Simulation summary

r2SCAN gives Ge3NbNi12 (P4/mmm) an interband ε2 at 3 eV of 14 and an interband ε2 at 5 eV of 9.1.